According to PBEsol ΔSCF on r²SCAN+rVV10 geometries, a C atom (bonded to 3 H and N; one of 8 alike) of intact adsorbed Sn(NMe2)4 on bare Si(100) in the p(2×2) buckled-dimer reconstruction (θ = 0.85 nm⁻²) (remark: its lab check passed, but had no case like this; at best metastable, as a reacted form is lower) has a C 1s core-level binding energy (CLBE, from the surface's pre-adsorption vacuum level, aligned to one measured peak) of 290.15 eV.